DFT results

Hf2Ge (I4/mcm), (101) surface, 8.2 Å film / DFT-r2SCAN / average nearest-neighbor distance: 2.748 Å / film thickness (nucleus to nucleus): 6.649 Å / shortest interatomic distance: 2.625 Å
TeAsCl (P3m1, No. 156), two-dimensional structure, 3-layer-thick film / r²SCAN+D3(BJ) / energy of cleavage: 0.65 J/m2
Ca5Ag(100) surface (C2/m, No. 12), thickness t = 12.1 Å / vdW-DF3-opt2 (remark: doubtful) / N(E) within ~0.2 eV of EF: 1.286 states/eV per atom
TiAg2(10-11) surface (P6/mmm, No. 191), thickness t = 6.7 Å / DFT-HSE06 / vacuum work function: 4.32 eV